Q: What does PET-OMat-S (machine-learned potential) give for Li5SbO [F-43m, #216]?
A: The mean atomic volume is 16.8 Å3/atom.

Task: estimate the PBE0@PBE result for Zn2SSe [P-4m2, #115] ((100)-plane biaxial strain: +3%, cell clamped out of plane).
Answer: theoretical bandgap 3.09 eV

Q: What does GGA-PBE give for β-tantalum metal [P42/mnm, #136] ((001)-plane biaxial strain: -0.5%)?
A: The strain along the (001) plane normal is 0.500 %.

Task: estimate the r²SCAN+rVV10 result for NbPtSe2Te2 [P2/m, #10] (remark: doubtful: it includes the strain energy of another functional's geometry).
Answer: formation energy per atom -0.44 eV atom⁻¹